Computed values

compound & symmetry & system & functional & remark & result \\
\hline
Sn$_3$Ge$_4$SeTe$_6$ & #8 & neutral Se on the Te site (site 6 of 6), vs. pure elements, 42 atoms/cell & PBEsol & - & formation energy E$_f$ -0.20 eV \\
hexagonal TbH3O3 & P63/m & (0001) surface, 7.0 Å film & MACE-MPA-0 (machine-learned potential) & - & surface energy γ 0.59 J/m2 \\
SrCdSbBr & R-3m & Se substituting for Sb, 1 in 8 & LDA & doubtful: it includes the strain energy of another functional's geometry & substitutional energy -0.45 eV \\
In3Ga2AlAs6 & Pm & neutral Ga interstitial, 24-atom cell, from the pure elements & PBEsol+D3 & doubtful: it includes the strain energy of another functional's geometry & formation energy E$_f$ 1.75 eV \\
trirutile-type Bi$_2$MgO$_6$ & - & substitutional Re on the Bi site, 1/8 substitution & GAM & doubtful: it includes the strain energy of another functional's geometry & substitutional energy -2.83 eV \\
W3Ag2 & C2/m & (110) surface, 8.4 Å film & rMS-RPBEl & doubtful: it includes the strain energy of another functional's geometry & surface energy γ 2.10 J/m2 \\
PbMgSSe & #187 & neutral Pb on the Se site, 32-atom host supercell & r²SCAN+rVV10 & doubtful & total magnetic moment per cell 0.152 μB; largest on-site spin moment 0.049 μB \\
Hf$_3$Ti$_2$C$_3$N$_2$ & #160 & neutral C-site vacancy (site 3 of 3), 40-atom host supercell & r²SCAN+SOC & - & DOS near E$_F$ (about ±0.4 eV) 0.271 states/eV per atom \\
Pt$_2$Rh$_4$Sc$_2$B & #139 & - & PBEsol & - & calculated E$_g$ 0.00 eV \\
Mo$_3$BaSe$_3$ & #176 & - & PET-MAD-S 1.6 (machine-learned potential) & - & formation energy per atom -1.01 eV per atom \\
Al$_5$CrV$_3$ & #44 & - & LDA & doubtful: it includes the strain energy of another functional's geometry & V$_4$Al$_5$–Cr$_4$Al$_5$ mixing energy (I4/mmm endmembers as reference) 10.90 meV per atom \\
Rh$_4$Sc$_4$Y$_5$(101) & #87 & 7.8 Å thick & r2SCAN & - & mean nearest-neighbour distance 2.692 Å; film thickness t from the outermost nuclear positions 6.994 Å; shortest interatomic distance d$_{min}$ 2.561 Å \\